Task: estimate the r²SCAN+rVV10 result for P4mm BaTiO3(100) on I41/a BaMoO4(001).
Answer: work of separation per unit area 1.07 J/m^2 and shortest distance across the interface 2.19 Å

Q: What does r²SCAN+rVV10 give for Cmcm BaPd(010) on C2/c Y2GeO5(20-1) (remark: this method failed a lab check: work of separation)?
A: The work of separation per unit area is 0.66 J/m^2.